Calculated properties

* Mo2 Ta1(110) (space group P4/mmm), 6.7 Å thick: LDA (VWN) density of states within about 0.2 eV of the Fermi level 1.195 states/eV per atom
* AgAu3Cu2Sn2 (space group Pm): GGA-PBEsol lattice constant a 5.397 Å, lattice constant b 4.213 Å, lattice constant c 6.351 Å
* S2 Se1 Sn2 Te1 (space group Pm), two-dimensional structure, 2 monolayers: r2SCAN+D3(BJ) cleavage energy 0.3 J/m2
* Al2 Ti1 V1(100) (space group I4/mmm), 11.6 Å thick: r2SCAN+D3(BJ)-ATM density of states within about 0.2 eV of the Fermi level 0.640 states/eV per atom
* CaNb2O6 (space group C2/m): r²SCAN (remark: doubtful: the cells may differ in a second way, such as a distortion that only some of them made, so their differences needn't come from the stated change) mean distance from Nb to its 5 nearest neighbours 1.973 Å
* CaZn2AlSi (space group I-4m2), (100) surface, 6.0 Å film: rev-vdW-DF2 (remark: doubtful: it includes the strain energy of another functional's geometry) surface energy 1.1 J/m2
* As1 Rh1 Te1 (space group P2_13): r2SCAN+D3(BJ)+SOC volume 20 Å³/atom
* Fe1 Mn3 Ni5 Pt4 (space group Cm): r²SCAN (remark: not the ground state) mean distance from Fe to its 12 nearest neighbours 2.633 Å, mean distance from Mn to its 12 nearest neighbours 2.653 Å